First-principles data

PBEsol run on Co4TaZrSi4 (C2/m) finished: calculated density = 8.071 g/cm³, average nearest-neighbor distance ⟨dNN⟩ = 2.319 Å, a-axis length = 10.27 Å, cell length b = 3.645 Å, cell length c = 7.293 Å, lattice angle β of the conventional cell = 110.8 degrees
rev-vdW-DF2 run on Ca3SO6 (No. 11) finished: calculated density = 3.056 g/cm³, average nearest-neighbor distance ⟨dNN⟩ = 1.866 Å, a-axis length = 6.470 Å, cell length b = 5.937 Å, cell length c = 7.158 Å, lattice angle β of the conventional cell = 101.1 degrees
LDA run on HfTa3Si4 (No. 6) finished: calculated density = 11.40 g/cm³, average nearest-neighbor distance ⟨dNN⟩ = 2.495 Å, a-axis length = 6.478 Å, cell length b = 3.751 Å, cell length c = 9.997 Å, lattice angle β of the conventional cell = 90.06 degrees
PBEsol run on Cs2AgBiBr6 (No. 123), P4/mmm order with 33% unlike pairs finished: calculated density = 4.891 g/cm³, average nearest-neighbor distance ⟨dNN⟩ = 2.978 Å